Computed values

When GaAlAs2 (P-4m2) with Se on 1.56% of the As sites (3.4×10²⁰ cm⁻³) (ordered alloy, periodic array of neutral dopants, at the undoped r2SCAN lattice, no spin-orbit coupling) is calculated with TASK on r2SCAN geometries (remark: the same calculation in HSE06 missed its lab check), the Drude effective mass in the c direction of the dopant-free host with the same number of electrons in rigid bands is 0.320 mₑ and the conductivity effective mass perpendicular to c (pristine host, rigid-band model, same electron density) is 0.265 mₑ.

When vanadium-doped 2H-MoTe2 (P63/mmc) at a doping level of 5.4×10²⁰ atoms/cm³ (4.17% Mo-site substitution) (bulk layered host at its undoped r2SCAN+rVV10 lattice constants, regularly spaced neutral dopants, without spin-orbit effects) is calculated with r2SCAN on r2SCAN+rVV10 geometries (remark: the same calculation in HSE06 missed its lab check), the c-axis optical mass m*_opt (undoped host, rigid bands, same hole concentration) is 2.08 mₑ and the conductivity effective mass perpendicular to c for the undoped host with rigid bands at the same hole concentration is 1.04 mₑ.

We ran HSE06 on r2SCAN geometries on InGaZnO4 (R3m) with I on 2.78% of the O sites (1.4×10²¹ cm⁻³) (crystal with Ga and Zn in separate layers, periodic array of neutral dopants, site beside 1 Ga and 3 Zn, at the undoped r2SCAN lattice, no spin-orbit coupling) (remark: this method missed its lab check) and found that its Drude effective mass in the c direction of the dopant-free host with the same number of electrons in rigid bands is 0.534 mₑ and its conductivity effective mass perpendicular to c (pristine host, rigid-band model, same electron density) is 0.424 mₑ.

When Se-doped InN (P63mc, 2.78% of N sites substituted, 8.9×10²⁰ cm⁻³) (periodic dopants in charge state q = 0, undoped lattice parameters from r2SCAN, w/o SOC) is calculated with r2SCAN (remark: the same calculation in HSE06 missed its lab check), the Drude effective mass in the c direction of the dopant-free host with the same number of electrons in rigid bands is 0.402 mₑ and the conductivity effective mass perpendicular to c (pristine host, rigid-band model, same electron density) is 0.440 mₑ.

When substitutionally Cl-doped Zn2SnO4 (P4122) (3.12% of O sites, 1.5×10²¹ cm⁻³) (q = 0 dopants repeated periodically, site bonded to 3 Zn and 1 Sn, r2SCAN lattice constants of the undoped host, site point group 1, spin-orbit omitted) is calculated with r2SCAN (remark: the same calculation in HSE06 missed its lab check), the Drude effective mass in the c direction of the dopant-free host with the same number of electrons in rigid bands is 0.465 mₑ and the conductivity effective mass perpendicular to c (pristine host, rigid-band model, same electron density) is 0.474 mₑ.

We ran r2SCAN on r2SCAN+rVV10 geometries on Cl-substituted 2H-WSe2 (P63/mmc, 1% of Se replaced, N_Cl = 3.2×10²⁰ cm⁻³) (bulk layered host at its undoped r2SCAN+rVV10 lattice constants, regularly spaced neutral dopants, without spin-orbit effects) (remark: the same calculation in HSE06 missed its lab check) and found that its Drude effective mass in the c direction of the dopant-free host with the same number of electrons in rigid bands is 0.511 mₑ and its conductivity effective mass perpendicular to c (pristine host, rigid-band model, same electron density) is 0.562 mₑ.

When Zn2SnO4 (P4122) with a 3.12% Ti fraction on the Zn sublattice (7.7×10²⁰ cm⁻³) (dopants: neutral and periodic, site neighbors: 6 O, lattice: undoped r2SCAN, SOC: off) is calculated with TASK on r2SCAN geometries (remark: the same calculation in HSE06 missed its lab check), the Drude effective mass in the c direction of the dopant-free host with the same number of electrons in rigid bands is 0.421 mₑ and the conductivity effective mass perpendicular to c (pristine host, rigid-band model, same electron density) is 0.414 mₑ.

When Zn2SnO4 (P4122) with a 3.12% Hf fraction on the Zn sublattice (7.7×10²⁰ cm⁻³) (dopants: neutral and periodic, site neighbors: 6 O, lattice: undoped r2SCAN, SOC: off) is calculated with r2SCAN (remark: the same calculation in HSE06 missed its lab check), the Drude effective mass in the c direction of the dopant-free host with the same number of electrons in rigid bands is 0.465 mₑ and the conductivity effective mass perpendicular to c (pristine host, rigid-band model, same electron density) is 0.474 mₑ.